Computed values

Sn2NbPbO6 (P4mm) by LDA => density of states within about 0.2 eV of the Fermi level 0.151 states/eV per atom
KInBr3 (R-3) by GGA-PBEsol => elastic Debye temperature 119.5 K
TiMn2Ga (P4/mmm) by WC => magnetic moment 0.73 μB/atom
Ir2CoAl3 (P4/mmm) by r²SCAN => formation energy -0.92 eV/atom
ordered Ta0.5Nb0.5RuNi2 (Pmm2) by r²SCAN => calculated band gap 0.00 eV
La3Cd2Sn2 (Immm) by MACE-MPA-0 (machine-learned potential) => lowest optical phonon at the zone centre (negative if imaginary) 29.57 cm⁻¹
IrSnTe4 (C2/m) by HSE => calculated band gap 0.00 eV
ordered Mg0.25Cd0.25Hg0.5Se (Pmm2) by GGA-PBEsol (remark: without LO-TO splitting) => highest zone-center phonon 277 cm-1
Mg5ZnSSe5 (R3) by HSE => calculated smallest direct gap 3.520 eV, hole mass (harmonic mean over directions) 0.553 m_e
Ti2NbCu12 (I4/m), P = 10 GPa by HSE => calculated band gap 0.00 eV
rhombohedral Bi2Se3 (R-3m), -1% uniaxial strain along [11-20] by rev-vdW-DF2 => energy relative to the unstrained cell 0.550 meV/atom, uniaxial stress, positive in tension -0.597 GPa
KAgHgS2 (P1) by SevenNet-0 (machine-learned potential) => bulk modulus 19 GPa